GaCl$_{2}$(H$_{2}$O)–NHGa(OH)$_{2}$(H$_{2}$O) + H2O (aqueous Ga–N cleavage, GaN cluster model), hydrolysis in pure H₂O, 3 explicit waters in addition to the reactants / PBE0-D3(BJ)/SMD//B3LYP-D4 (remark: this method missed its lab check; includes the metal's uptake of water; the metal may hold too few waters; forms with a further bridge, which can be much lower, were left out) / Gibbs free energy of association of the separated reactants into the reactant complex at 25 °C -4.0 kJ mol⁻¹ / transition-state Gibbs energy with respect to the separated reactants (Ga–N scission, 25 °C) 49.3 kJ mol⁻¹ / product-complex free energy at 25 °C, referenced to the free reactants -28.7 kJ mol⁻¹